{"formula": "Rb₅Cl₃Br₂", "sg": "No. 71", "case": "(001) biaxial strain, ε = +0.5%", "xc": "PBEsol", "cell volume per atom [A^3/atom]": 37.1}
{"formula": "CsCl-type FeCo", "xc": "LDA", "DOS near EF (about ±0.2 eV) [states/eV per atom]": 0.859, "avg. Fermi velocity vF [10⁵ m/s]": 3.317, "spin polarization near the Fermi level [%]": -61.89, "largest on-site spin moment [μ_B]": 2.610, "expt.": "ordered moment 3 μB (CuZn type, for Fe, ordered state)"}
{"formula": "Ni₄N (tetranickel nitride)", "sg": "No. 215", "xc": "PBEsol", "unit-cell parameter a [angstrom]": 3.722, "theoretical density [g/cm3]": 8.009, "average nearest-neighbour interatomic distance [angstrom]": 1.735, "minimum first-shell distance around N [angstrom]": 1.735, "d_max from N to its first coordination shell [angstrom]": 1.735}
{"formula": "2H-silicon carbide", "xc": "GW (G0W0@PBE)", "calculated band gap Eg [eV]": 3.14, "expt.": "band gap 3.3 eV (2H)"}
{"formula": "Mo2SSe2Te", "sg": "P3m1", "case": "+1.5% biaxial strain in the (0001) plane", "xc": "rev-vdW-DF2", "cell volume per atom [A^3/atom]": 21.3}
{"formula": "K₂AuF₄ (potassium gold fluoride)", "sg": "No. 12", "xc": "r2SCAN", "DOS near EF (about ±0.2 eV) [states/eV per atom]": 0.482}
{"formula": "3R-molybdenum(IV) sulfide", "sg": "No. 160", "xc": "GW (G0W0@PBE)", "calculated lowest direct bandgap [eV]": 2.308}
{"formula": "InAlO3", "sg": "Cm", "case": "+2% biaxial strain in the (010) plane", "xc": "PBE0@PBE", "calculated band gap Eg [eV]": 3.90}